| Compound | Symmetry | Case | Method | Remark | Result |
|---|---|---|---|---|---|
| NiTe | - | sheet, two layers, turned 180°, Te over Ni | r²SCAN | - | WF 4.74 eV |
| SrPt2SnSi | P4/nmm | - | vdW-DF-cx | doubtful: the cells may differ in a second way, such as a distortion that only some of them made, so their differences needn't come from the stated change | N(E) within ~0.4 eV of EF 0.447 states/eV per atom |
| ZrSnGe2O8 | Cmmm | 1:1 superlattice | r²SCAN | - | heat of formation -2.26 eV atom⁻¹ |
| CrV2C | Cmcm | - | revTPSS | - | computed energy gap 0.00 eV |